First-principles data

Na2Nb2Se3S (P3m1); MACE-MPA-0 (machine-learned potential); enthalpy of formation -1.07 eV/atom
ZrFe2In (P4/mmm); MS0 (remark: doubtful); enthalpy of formation -0.12 eV/atom
Nb4Mo3Ru (Pmmm); PET-OMat-S (machine-learned potential); enthalpy of formation -0.16 eV/atom
FeCo6Pt7 (C2/m); PBEsol; enthalpy of formation -0.10 eV/atom
U2RuC2 (I4/mmm); MACE-MPA-0 (machine-learned potential); enthalpy of formation -0.30 eV/atom
Ta3VAu2 (P1); vdW-DF3-opt1 (remark: doubtful: it includes the strain energy of another functional's geometry); enthalpy of formation -0.06 eV/atom
ScAl2GaN4 (Cmmm); SevenNet-l3i5 (machine-learned potential); enthalpy of formation -1.03 eV/atom
In3AlP2As2 (Cmm2); r2SCAN; enthalpy of formation -0.44 eV/atom